Relaxed structures from a DFT study of these cases:
- dicarbonyl(cyclopentadienyl)cobalt adsorbed on a full inhibitor layer of bis(dimethylamino)dimethylsilane (bound by SiMe2(NMe2)2 + H* → SiC4H12N* + C2H7N; 2.1 per nm²) on amorphous SiO2 with 4.1 OH per nm²
- the reaction [C4H12NSi]* + CoCp(CO)2 → [C4H12NSi]Co(C5H5)(CO)* + CO (CoCp(CO)2 = dicarbonyl(cyclopentadienyl)cobalt) at a full inhibitor layer of bis(dimethylamino)dimethylsilane (bound by SiMe2(NMe2)2 + H* → SiC4H12N* + C2H7N; 2.1 per nm²) on amorphous SiO2 with 4.1 OH per nm²
- the reaction CoCp(CO)2 → Co(C5H5)(CO)* + CO (CoCp(CO)2 = dicarbonyl(cyclopentadienyl)cobalt) at a full inhibitor layer of bis(dimethylamino)dimethylsilane (bound by SiMe2(NMe2)2 + H* → SiC4H12N* + C2H7N; 2.1 per nm²) on amorphous SiO2 with 4.1 OH per nm²
- the reaction O-H* + CoCp(CO)2 → O-Co(CO)2* + CpH (CoCp(CO)2 = dicarbonyl(cyclopentadienyl)cobalt) at a full inhibitor layer of bis(dimethylamino)dimethylsilane (bound by SiMe2(NMe2)2 + H* → SiC4H12N* + C2H7N; 2.1 per nm²) on amorphous SiO2 with 4.1 OH per nm²
- dicarbonyl(cyclopentadienyl)cobalt adsorbed on a full inhibitor layer of bis(dimethylamino)dimethylsilane (bound by SiMe2(NMe2)2 + H* → SiC4H12N* + C2H7N; 2.1 per nm²), less one molecule per cell, on amorphous SiO2 with 4.1 OH per nm²
- the reaction [C4H12NSi]* + CoCp(CO)2 → [C4H12NSi]Co(C5H5)(CO)* + CO (CoCp(CO)2 = dicarbonyl(cyclopentadienyl)cobalt) at a full inhibitor layer of bis(dimethylamino)dimethylsilane (bound by SiMe2(NMe2)2 + H* → SiC4H12N* + C2H7N; 2.1 per nm²), less one molecule per cell, on amorphous SiO2 with 4.1 OH per nm²
- the reaction O-H* + CoCp(CO)2 → O-Co(CO)2* + CpH (CoCp(CO)2 = dicarbonyl(cyclopentadienyl)cobalt) at a full inhibitor layer of bis(dimethylamino)dimethylsilane (bound by SiMe2(NMe2)2 + H* → SiC4H12N* + C2H7N; 2.1 per nm²), less one molecule per cell, on amorphous SiO2 with 4.1 OH per nm²
- the reaction CoCp(CO)2 → Co(C5H5)(CO)* + CO (CoCp(CO)2 = dicarbonyl(cyclopentadienyl)cobalt) at a full inhibitor layer of bis(dimethylamino)dimethylsilane (bound by SiMe2(NMe2)2 + H* → SiC4H12N* + C2H7N; 2.1 per nm²), less one molecule per cell, on amorphous SiO2 with 4.1 OH per nm²

They can include metastable forms and reference structures, such as a clean host or a free molecule. Learned potentials proposed many of the starting structures, and made any amorphous part.

A slab (C19CoH50N3O62Si32), relaxed in r2SCAN+rVV10 with the first 34 atoms held:
167
Lattice="12.0481 0 0 -0.1842 12.0409 0 0 0 30" pbc="T T F"
H 6.495 8.504 6
H 1.397 2.37 6.221
H 5.891 4.253 6.189
H 11.44 11.547 6.236
O 0.269 11.591 6.618
O 0.771 2.226 6.933
O 8.161 3.645 7.092
H 10.633 4.226 7.212
Si 6.606 3.958 7.436
Si 6.571 8.685 7.449
Si 0.771 0.764 7.654
O 7.192 10.182 7.744
H 2.94 4.14 7.884
Si 9.444 3.98 8.027
O 5.941 2.668 8.148
O 7.549 7.546 8.092
O 5.076 8.57 8.086
O 2.237 0.405 8.21
O 6.488 5.182 8.481
O 9.145 0.083 8.704
O 11.695 0.874 8.784
O 9.067 5.368 8.81
O 3.884 10.753 8.875
O 9.703 2.679 8.951
Si 7.654 6.183 8.968
Si 7.948 10.878 9.001
Si 3.326 0.06 9.346
Si 10.2 1.178 9.301
Si 4.285 9.267 9.312
O 8.806 9.659 9.647
O 2.968 8.441 9.835
O 6.863 11.426 10.101
O 5.329 9.28 10.562
O 2.308 11.819 10.685
Si 3.02 4.301 9.334
O 3.03 5.896 9.48
O 4.479 1.161 9.664
Si 5.372 2.514 9.669
O 4.386 3.741 9.993
O 1.804 3.608 10.155
O 7.313 6.459 10.522
Si 2.846 7.027 10.589
O 6.561 2.644 10.79
O 10.35 1.089 10.901
Si 9.181 9.476 11.219
O 1.403 6.785 11.291
O 10.663 10.022 11.452
O 11.75 3.251 11.575
O 4.12 7.051 11.608
Si 1.32 3.319 11.678
O 9 7.968 11.749
Si 7.093 11.499 11.704
O 9.083 3.159 11.889
Si 4.961 8.419 11.926
O 7.992 0.859 11.986
Si 10.5 2.31 11.953
Si 7.616 2.418 12.004
Si 7.651 7.088 11.966
Si 2.005 0.305 12.128
O 8.144 10.348 12.112
O 1.998 1.936 12.212
O 0.302 11.863 12.294
O 6.402 7.984 12.515
O 1.711 4.578 12.651
Si 11.455 10.606 12.732
O 5.847 11.407 12.73
Si 1.158 6.112 12.758
O 3.981 9.305 12.851
O 7.927 5.951 13.063
O 0.362 9.38 13.17
O 11.688 6.109 13.342
O 2.714 11.633 13.274
O 10.788 1.775 13.44
O 7.083 2.723 13.502
O 1.927 7.169 13.74
H 9.309 3.875 13.766
O 10.409 11.183 13.842
Si 3.348 10.302 13.964
Si 1.142 8.504 14.29
H 7.873 10.263 14.257
Si 5.921 11.336 14.388
Si 10.313 0.631 14.49
H 5.157 4.247 14.497
H 4.528 7.159 14.482
O 9.206 4.28 14.637
Si 8.501 5.75 14.569
O 8.732 0.901 14.69
O 7.109 10.341 14.839
Si 7.409 1.83 14.857
Si 11.261 6.545 14.882
O 9.668 6.838 14.882
O 2.261 9.508 14.877
O 4.528 10.759 14.945
O 6.199 0.777 15.011
O -0.008 7.933 15.265
H 5.616 8.275 15.365
C 4.859 4.444 15.531
H 3.788 4.661 15.516
C 4.942 7.424 15.46
O 7.361 5.848 15.682
O 11.096 0.763 15.873
O 11.725 5.423 15.92
H 5.023 3.531 16.102
H 4.108 7.738 16.091
O 7.45 2.723 16.194
H 8.107 3.429 16.159
Si 5.783 5.937 16.153
H 8.038 8.558 16.23
H 10.392 9.824 16.329
H 1.665 0.306 16.587
H 2.176 4.034 16.845
H 0.046 9.981 16.778
C 11.074 10.228 17.078
H 10.332 3.33 17.245
H 0.843 2.973 17.311
C 7.927 8.612 17.299
Si 11.076 0.007 17.366
H 1.71 7.253 17.395
H 8.662 0.037 17.537
Si 0.165 5.33 17.505
C 1.355 3.909 17.552
H 6.682 10.433 17.612
C 1.704 0.374 17.677
H 2.386 1.195 17.928
N 5.825 5.935 17.951
H 3.711 6.175 17.977
H 9.02 6.802 18.001
C 7.231 9.601 18.027
H 10.87 9.699 18.013
H 7.773 5.137 18.134
C 0.913 6.929 18.07
H 0.178 7.736 18.098
H 1.955 11.484 18.066
C 9.464 0.335 18.218
N 0.377 0.637 18.217
H 4.269 4.509 18.238
C 8.448 7.686 18.25
C 10.263 3.657 18.287
H 6.478 3.927 18.261
N 10.799 4.999 18.441
H 9.287 1.371 18.499
C 6.775 4.949 18.519
C 4.476 5.562 18.452
Co 6.341 7.827 18.471
H 9.209 3.626 18.584
H 1.786 3.797 18.551
C 4.761 8.385 18.707
H 10.801 2.923 18.9
O 3.7 8.839 18.857
H 1.355 6.837 19.065
H 9.179 11.748 19.107
C 7.355 9.297 19.433
H 4.437 5.727 19.527
H 6.785 5.061 19.604
C 8.147 8.129 19.568
C 0.39 0.804 19.656
C 10.668 5.473 19.808
H 0.981 1.685 19.935
H 11.015 6.502 19.895
H 11.426 0.946 20.037
H 9.614 5.452 20.108
H 6.922 9.872 20.238
H 0.644 11.978 20.172
H 11.224 4.854 20.53
H 8.452 7.66 20.49
C 5.697 7.017 21.431
O 5.792 7.926 22.102

A slab (C18CoH50N3O61Si32), relaxed in r2SCAN+rVV10 with the first 34 atoms held:
165
Lattice="12.0481 0 0 -0.1842 12.0409 0 0 0 30" pbc="T T F"
H 6.495 8.504 6
H 1.397 2.37 6.221
H 5.891 4.253 6.189
H 11.44 11.547 6.235
O 0.269 11.591 6.618
O 0.771 2.226 6.933
O 8.161 3.645 7.092
H 10.633 4.226 7.212
Si 6.606 3.958 7.436
Si 6.571 8.685 7.449
Si 0.771 0.764 7.654
O 7.192 10.182 7.744
H 2.94 4.14 7.884
Si 9.444 3.98 8.027
O 5.941 2.668 8.148
O 7.549 7.546 8.092
O 5.076 8.57 8.086
O 2.237 0.405 8.21
O 6.488 5.182 8.481
O 9.145 0.083 8.704
O 11.695 0.874 8.784
O 9.067 5.368 8.81
O 3.884 10.753 8.875
O 9.703 2.679 8.951
Si 7.654 6.183 8.968
Si 7.948 10.878 9.001
Si 3.326 0.06 9.346
Si 10.2 1.178 9.301
Si 4.285 9.267 9.312
O 8.806 9.659 9.647
O 2.968 8.441 9.835
O 6.863 11.426 10.101
O 5.329 9.28 10.562
O 2.308 11.819 10.685
Si 3.019 4.301 9.334
O 3.03 5.896 9.48
O 4.479 1.161 9.664
Si 5.372 2.514 9.669
O 4.386 3.741 9.993
O 1.803 3.609 10.155
O 7.311 6.46 10.521
Si 2.846 7.027 10.588
O 6.561 2.644 10.79
O 10.351 1.09 10.901
Si 9.182 9.477 11.218
O 1.403 6.785 11.292
O 10.665 10.021 11.451
O 11.75 3.251 11.577
O 4.12 7.051 11.608
Si 1.32 3.319 11.678
O 9 7.968 11.748
Si 7.094 11.499 11.704
O 9.083 3.159 11.891
Si 4.961 8.418 11.926
O 7.993 0.859 11.983
Si 10.5 2.31 11.955
Si 7.616 2.418 12.003
Si 7.651 7.089 11.965
Si 2.005 0.305 12.128
O 8.145 10.348 12.112
O 1.998 1.936 12.212
O 0.302 11.861 12.294
O 6.402 7.983 12.516
O 1.711 4.577 12.651
Si 11.456 10.604 12.731
O 5.849 11.406 12.732
Si 1.159 6.112 12.758
O 3.981 9.304 12.851
O 7.93 5.951 13.061
O 0.363 9.377 13.169
O 11.689 6.109 13.343
O 2.715 11.634 13.273
O 10.788 1.773 13.441
O 7.082 2.72 13.502
O 1.929 7.169 13.74
H 9.303 3.876 13.776
O 10.411 11.18 13.841
Si 3.348 10.303 13.963
Si 1.143 8.504 14.29
H 7.869 10.252 14.256
Si 5.922 11.333 14.39
Si 10.311 0.627 14.489
H 5.148 4.287 14.478
H 4.494 7.196 14.53
O 9.2 4.286 14.645
Si 8.499 5.758 14.569
O 8.73 0.895 14.684
O 7.108 10.337 14.842
Si 7.409 1.826 14.856
Si 11.262 6.546 14.883
O 9.67 6.843 14.88
O 2.261 9.509 14.876
O 4.527 10.76 14.945
O 6.2 0.775 15.014
O -0.005 7.933 15.266
H 5.609 8.292 15.404
C 4.86 4.462 15.519
H 3.787 4.672 15.518
C 4.932 7.445 15.502
O 7.357 5.868 15.677
O 11.091 0.758 15.874
O 11.722 5.422 15.921
H 8.115 3.428 16.141
H 5.035 3.539 16.071
O 7.459 2.722 16.19
Si 5.782 5.949 16.161
H 4.116 7.757 16.158
H 8.038 8.55 16.264
H 10.369 9.822 16.325
H 1.654 0.282 16.598
H 2.178 4.021 16.83
H 0.023 9.969 16.778
C 11.052 10.221 17.076
H 0.841 2.964 17.292
H 10.333 3.326 17.265
C 7.914 8.607 17.331
Si 11.062 0 17.366
H 1.737 7.229 17.382
H 8.648 0.021 17.537
C 1.357 3.896 17.537
Si 0.175 5.324 17.502
H 6.65 10.417 17.626
C 1.69 0.353 17.688
H 2.375 1.171 17.937
N 5.845 5.913 17.957
H 3.73 6.13 18.031
H 9.032 6.817 18.047
C 7.204 9.593 18.047
H 10.841 9.689 18.009
H 7.805 5.137 18.088
C 0.939 6.918 18.06
H 0.212 7.732 18.086
H 1.936 11.462 18.08
C 9.448 0.337 18.212
N 0.363 0.622 18.223
H 6.528 3.911 18.246
H 4.311 4.464 18.25
C 10.276 3.657 18.307
C 8.445 7.692 18.292
H 9.267 1.378 18.471
H 1.789 3.776 18.535
C 6.819 4.938 18.497
N 10.816 4.999 18.451
C 4.513 5.516 18.476
Co 6.34 7.806 18.499
H 9.225 3.628 18.615
H 10.819 2.922 18.916
C 4.765 8.304 18.863
H 1.382 6.826 19.055
O 3.706 8.727 19.102
H 9.165 11.767 19.112
C 7.321 9.293 19.455
H 6.862 5.05 19.582
H 4.489 5.666 19.556
C 8.13 8.134 19.605
C 0.372 0.788 19.661
C 10.691 5.484 19.814
H 0.968 1.666 19.943
H 11.042 6.512 19.892
H 11.408 0.936 20.039
H 9.638 5.47 20.117
H 0.62 11.96 20.179
H 6.875 9.867 20.253
H 11.247 4.868 20.539
H 8.436 7.677 20.532

A slab (C15CoH39N2O62Si31), relaxed in r2SCAN+rVV10 with the first 34 atoms held:
150
Lattice="12.0481 0 0 -0.1842 12.0409 0 0 0 32.5" pbc="T T F"
H 6.495 8.504 6
H 1.397 2.37 6.221
H 5.891 4.253 6.189
H 11.44 11.547 6.236
O 0.269 11.591 6.618
O 0.771 2.226 6.933
O 8.161 3.645 7.092
H 10.633 4.226 7.212
Si 6.606 3.958 7.436
Si 6.571 8.685 7.449
Si 0.771 0.764 7.654
O 7.192 10.182 7.744
H 2.94 4.14 7.884
Si 9.444 3.98 8.027
O 5.941 2.668 8.148
O 7.549 7.546 8.092
O 5.076 8.57 8.086
O 2.237 0.405 8.21
O 6.488 5.182 8.481
O 9.145 0.083 8.704
O 11.695 0.874 8.784
O 9.067 5.368 8.81
O 3.884 10.753 8.875
O 9.703 2.679 8.951
Si 7.654 6.183 8.968
Si 7.948 10.878 9.001
Si 3.326 0.06 9.347
Si 10.2 1.178 9.301
Si 4.285 9.267 9.312
O 8.806 9.659 9.647
O 2.968 8.441 9.835
O 6.863 11.426 10.101
O 5.329 9.28 10.562
O 2.308 11.819 10.685
Si 3.021 4.296 9.331
O 3.006 5.89 9.471
O 4.471 1.165 9.661
Si 5.367 2.513 9.664
O 4.393 3.75 9.99
O 1.816 3.582 10.148
O 7.315 6.456 10.523
Si 2.847 7.024 10.58
O 6.555 2.617 10.779
O 10.342 1.08 10.899
Si 9.189 9.481 11.223
O 1.404 6.799 11.291
O 11.739 3.265 11.527
O 10.658 10.033 11.524
O 4.131 7.031 11.584
Si 1.308 3.311 11.664
O 9.009 7.966 11.733
Si 7.093 11.488 11.707
O 9.06 3.165 11.828
Si 10.484 2.331 11.914
Si 4.965 8.4 11.916
O 7.972 0.853 12.041
Si 7.601 2.416 11.999
Si 7.662 7.091 11.963
Si 2.002 0.284 12.14
O 8.147 10.345 12.106
O 1.962 1.921 12.221
O 0.316 11.815 12.363
O 6.405 7.976 12.511
O 1.7 4.578 12.631
O 5.848 11.349 12.726
Si 1.17 6.123 12.754
Si 11.401 10.621 12.836
O 3.972 9.258 12.853
O 7.952 5.972 13.069
O 2.745 11.617 13.271
O 10.762 1.827 13.401
O 11.713 6.116 13.367
O 0.226 9.364 13.364
O 7.07 2.777 13.48
H 9.308 3.88 13.585
O 1.935 7.184 13.738
O 10.348 11.27 13.907
Si 3.368 10.276 13.958
Si 1.136 8.479 14.371
Si 5.96 11.312 14.383
Si 10.328 0.748 14.536
O 9.287 4.231 14.485
Si 8.568 5.685 14.54
H 8.012 10.406 14.473
O 8.771 1.089 14.845
O 6.234 0.775 14.939
Si 7.372 1.924 14.867
Si 11.293 6.478 14.925
O 9.707 6.791 14.92
O 2.279 9.498 14.89
O 7.141 10.329 14.877
O 4.567 10.715 14.927
H 5.663 8.049 15.007
H 1.73 3.103 15.17
H 4.581 6.669 15.237
O 0.088 7.803 15.412
H 2.57 4.613 15.54
O 7.437 5.643 15.678
O 11.281 0.855 15.81
C 5.198 7.405 15.758
O 11.632 5.263 15.903
H 3.793 0.755 16.049
C 2.023 3.775 15.981
H 7.219 3.823 16.052
O 7.171 2.858 16.157
H 11.412 1.735 16.28
H 4.554 8.036 16.372
H 2.718 3.239 16.628
Si 6.557 6.614 16.733
H 8.12 8.523 16.652
Si 0.539 4.386 16.903
H 9.744 3.867 16.972
C 3.768 0.795 17.125
N 11.615 3.014 17.409
C 7.782 7.827 17.422
H 3.907 5.952 17.549
H 5.332 2.317 17.575
H 2.118 11.259 17.68
H 9.669 2.337 17.843
C 10.215 3.281 17.758
H 8.665 7.321 17.821
C 4.584 1.63 17.946
N 5.928 5.543 17.911
O 7.639 11.842 17.904
H 1.476 6.377 18.021
C 2.81 12.029 17.985
C 6.507 11.78 18.1
H 1.265 2.038 18.2
H 7.337 8.412 18.229
C 4.537 5.484 18.303
C 0.215 2.202 18.447
H 4.208 4.443 18.416
C 0.983 5.46 18.354
Co 4.816 11.714 18.393
H 11.778 1.223 18.506
H 7.851 4.965 18.527
H 10.124 3.814 18.716
C 4.82 10.036 18.726
C 6.814 4.898 18.86
H 0.088 5.754 18.908
O 4.8 8.902 18.942
H 6.575 3.831 18.959
H 1.658 4.953 19.047
C 3.289 0.365 19.348
C 4.251 1.393 19.322
H 4.355 5.998 19.258
H 0.157 2.676 19.436
H 6.748 5.354 19.859
H 4.696 1.879 20.176
H 2.671 11.958 20.229

A slab (C15CoH39N2O62Si31), relaxed in r2SCAN+rVV10 with the first 34 atoms held:
150
Lattice="12.0481 0 0 -0.1842 12.0409 0 0 0 32.5" pbc="T T F"
H 6.495 8.504 6
H 1.397 2.37 6.221
H 5.891 4.253 6.189
H 11.44 11.547 6.236
O 0.269 11.591 6.618
O 0.771 2.226 6.933
O 8.161 3.645 7.092
H 10.633 4.226 7.212
Si 6.606 3.958 7.436
Si 6.571 8.685 7.449
Si 0.771 0.764 7.654
O 7.192 10.182 7.744
H 2.94 4.14 7.884
Si 9.444 3.98 8.027
O 5.941 2.668 8.148
O 7.549 7.546 8.092
O 5.076 8.57 8.086
O 2.237 0.405 8.21
O 6.488 5.182 8.481
O 9.145 0.083 8.704
O 11.695 0.874 8.784
O 9.067 5.368 8.81
O 3.884 10.753 8.875
O 9.703 2.679 8.951
Si 7.654 6.183 8.968
Si 7.948 10.878 9.001
Si 3.326 0.06 9.347
Si 10.2 1.178 9.301
Si 4.285 9.267 9.312
O 8.806 9.659 9.647
O 2.968 8.441 9.835
O 6.863 11.426 10.101
O 5.329 9.28 10.562
O 2.308 11.819 10.685
Si 3.016 4.29 9.328
O 3.031 5.888 9.451
O 4.471 1.161 9.656
Si 5.363 2.511 9.663
O 4.38 3.74 9.992
O 1.802 3.592 10.145
O 7.309 6.455 10.52
Si 2.861 7.017 10.558
O 6.537 2.618 10.78
O 10.35 1.095 10.901
O 1.41 6.79 11.244
Si 9.167 9.477 11.229
O 11.725 3.282 11.547
O 10.639 10.016 11.539
O 4.133 7.031 11.577
Si 1.292 3.307 11.66
Si 7.077 11.512 11.704
O 9.037 3.174 11.751
O 8.989 7.965 11.755
Si 10.447 2.363 11.918
Si 4.971 8.397 11.918
O 7.96 0.869 12.044
Si 7.601 2.444 11.991
Si 7.66 7.059 11.97
Si 1.99 0.276 12.136
O 8.121 10.349 12.11
O 1.943 1.913 12.214
O 0.307 11.795 12.356
O 6.4 7.942 12.525
O 1.7 4.578 12.623
Si 1.171 6.123 12.702
O 5.813 11.382 12.703
Si 11.393 10.608 12.841
O 3.999 9.249 12.882
O 7.953 5.907 13.047
O 11.697 6.153 13.267
O 2.722 11.593 13.265
O 10.744 1.826 13.402
O 0.202 9.35 13.395
O 7.051 2.806 13.468
H 5.082 5.595 13.703
O 1.933 7.174 13.699
O 10.349 11.259 13.917
Si 3.362 10.273 13.97
H 7.877 10.335 14.173
Si 1.136 8.451 14.366
Si 5.92 11.369 14.362
Si 10.271 0.736 14.506
O 9.249 4.128 14.523
Si 8.553 5.601 14.518
H 4.818 4.136 14.644
C 4.756 5.225 14.678
O 8.716 1.056 14.789
Si 7.352 1.938 14.841
H 3.71 5.515 14.796
Si 11.301 6.439 14.84
O 7.158 10.43 14.809
O 6.176 0.827 14.928
H 10.123 4.073 14.929
O 9.71 6.697 14.883
O 2.281 9.464 14.891
O 4.544 10.755 14.939
H 1.123 2.498 15.029
H 2.366 3.75 15.124
H 5.939 8.229 15.083
O 0.104 7.72 15.398
O 7.402 5.619 15.639
C 1.682 3.139 15.715
O 11.639 5.1 15.678
O 11.154 0.862 15.844
Si 5.794 5.976 16.018
H 7.462 3.765 16.123
C 5.673 7.818 16.058
O 7.218 2.831 16.168
H 8.731 9.236 16.195
H 11.148 1.722 16.343
H 2.291 2.492 16.35
H 4.656 8.141 16.292
Si 0.526 4.193 16.701
H 4.535 3.539 16.831
H 6.344 8.29 16.78
C 9.438 9.002 16.974
H 10.797 10.779 16.982
H 9.759 4.413 17.279
H 2.242 5.833 17.386
C 10.53 9.818 17.4
N 11.423 3.126 17.481
N 5.396 5.32 17.544
C 4.862 3.989 17.767
H 8.691 7.069 17.781
C 9.416 7.869 17.815
C 1.381 5.358 17.866
C 10.178 3.707 17.996
H 0.864 1.754 18.091
H 9.442 2.918 18.166
H 5.608 3.318 18.209
H 0.704 6.15 18.194
H 4.003 4.037 18.448
C 12.008 2.222 18.483
C 11.221 9.15 18.465
H 6.199 6.955 18.605
H 11.296 1.43 18.723
C 10.524 7.958 18.736
H 1.753 4.839 18.753
C 5.858 5.934 18.777
H 10.337 4.236 18.947
H 0.043 9.518 18.984
Co 9.232 9.573 18.971
H 6.683 5.367 19.232
C 8.954 11.232 19.284
H 0.209 2.747 19.415
O 8.959 0.314 19.475
H 5.046 5.977 19.513
H 10.749 7.247 19.516
C 8.105 9.046 20.152
O 7.337 8.679 20.928

A slab (C15CoH39N2O62Si31), relaxed in r2SCAN+rVV10 with the first 34 atoms held:
150
Lattice="12.0481 0 0 -0.1842 12.0409 0 0 0 32.5" pbc="T T F"
H 6.495 8.504 6
H 1.397 2.37 6.221
H 5.891 4.253 6.189
H 11.44 11.547 6.236
O 0.269 11.591 6.618
O 0.771 2.226 6.933
O 8.161 3.645 7.092
H 10.633 4.226 7.212
Si 6.606 3.958 7.436
Si 6.571 8.685 7.449
Si 0.771 0.764 7.654
O 7.192 10.182 7.744
H 2.94 4.14 7.884
Si 9.444 3.98 8.027
O 5.941 2.668 8.148
O 7.549 7.546 8.092
O 5.076 8.57 8.086
O 2.237 0.405 8.21
O 6.488 5.182 8.481
O 9.145 0.083 8.704
O 11.695 0.874 8.784
O 9.067 5.368 8.81
O 3.884 10.753 8.875
O 9.703 2.679 8.951
Si 7.654 6.183 8.968
Si 7.948 10.878 9.001
Si 3.326 0.06 9.347
Si 10.2 1.178 9.301
Si 4.285 9.267 9.312
O 8.806 9.659 9.647
O 2.968 8.441 9.835
O 6.863 11.426 10.101
O 5.329 9.28 10.562
O 2.308 11.819 10.685
Si 3.022 4.296 9.33
O 3.007 5.89 9.471
O 4.471 1.165 9.661
Si 5.367 2.513 9.664
O 4.393 3.75 9.99
O 1.817 3.582 10.148
O 7.315 6.455 10.523
Si 2.847 7.024 10.579
O 6.554 2.617 10.778
O 10.341 1.08 10.899
Si 9.189 9.481 11.223
O 1.404 6.799 11.29
O 11.739 3.265 11.526
O 10.658 10.033 11.525
O 4.132 7.031 11.583
Si 1.308 3.31 11.663
O 9.009 7.966 11.732
Si 7.093 11.488 11.708
O 9.06 3.165 11.828
Si 10.483 2.331 11.914
Si 4.966 8.399 11.916
O 7.971 0.853 12.041
Si 7.601 2.417 11.998
Si 7.663 7.09 11.963
Si 2.001 0.283 12.14
O 8.147 10.345 12.106
O 1.962 1.92 12.221
O 0.315 11.815 12.363
O 6.405 7.974 12.512
O 1.7 4.577 12.631
O 5.848 11.351 12.726
Si 1.17 6.123 12.752
Si 11.4 10.621 12.837
O 3.974 9.257 12.854
O 7.956 5.971 13.069
O 2.745 11.616 13.27
O 10.761 1.828 13.401
O 11.713 6.118 13.363
O 0.224 9.364 13.366
O 7.069 2.777 13.48
H 9.308 3.877 13.589
O 1.935 7.183 13.736
O 10.346 11.271 13.907
Si 3.368 10.275 13.957
Si 1.136 8.478 14.371
Si 5.96 11.314 14.384
Si 10.327 0.749 14.535
O 9.285 4.228 14.489
Si 8.569 5.684 14.54
H 8.016 10.419 14.489
O 8.769 1.089 14.844
O 6.233 0.776 14.941
Si 7.371 1.925 14.867
Si 11.297 6.475 14.923
O 9.711 6.787 14.923
O 2.28 9.496 14.89
O 7.14 10.331 14.878
O 4.566 10.716 14.927
H 5.657 8.055 15.033
H 1.761 3.105 15.176
H 4.565 6.689 15.296
O 0.09 7.8 15.413
H 2.589 4.621 15.547
O 7.436 5.647 15.676
O 11.28 0.856 15.81
C 5.204 7.42 15.798
O 11.643 5.255 15.894
C 2.044 3.781 15.987
H 3.763 0.699 16.086
H 7.221 3.824 16.053
O 7.171 2.86 16.157
H 11.417 1.736 16.276
H 4.582 8.062 16.424
H 2.739 3.251 16.641
H 8.152 8.518 16.642
Si 6.576 6.619 16.748
Si 0.552 4.388 16.9
H 9.76 3.874 16.99
C 3.761 0.76 17.161
N 11.633 3.014 17.409
C 7.815 7.829 17.419
H 5.32 2.306 17.548
H 3.936 5.95 17.593
C 10.236 3.281 17.769
H 8.697 7.32 17.815
H 2.138 11.223 17.781
C 4.587 1.619 17.947
H 9.689 2.337 17.851
N 5.964 5.552 17.936
O 7.66 11.859 17.873
H 1.489 6.383 18.01
C 6.533 11.792 18.094
C 2.83 12.005 18.054
H 1.285 2.024 18.176
H 7.377 8.421 18.224
C 0.988 5.472 18.347
C 4.576 5.474 18.335
C 0.24 2.194 18.436
H 4.255 4.428 18.431
Co 4.848 11.715 18.422
H 11.797 1.219 18.497
H 7.898 4.995 18.535
H 10.152 3.806 18.731
C 4.879 10.043 18.789
H 6.645 3.828 18.945
C 6.862 4.901 18.869
H 0.089 5.776 18.889
O 4.881 8.916 19.035
H 1.653 4.968 19.051
C 4.288 1.405 19.336
H 4.397 5.969 19.301
C 3.336 0.369 19.403
H 0.197 2.665 19.427
H 6.791 5.335 19.877
H 4.747 1.912 20.169
H 2.745 11.974 20.302
